At the rev-vdW-DF2 with spin-orbit coupling level, a MoS<sub>2</sub>/MoS<sub>2</sub>/WS<sub>2</sub> trilayer (bottom to top) with AbA CaC AcA stacking (stacking order: bottom → top, anions: uppercase, in-plane lattices: strained to match) (remark: not checked against measurements) shows a proportion of the conduction-band-edge state localised in layer 2 from the bottom of 63 % and a proportion of the conduction-band-edge state localised in layer 3 from the bottom of 11 %.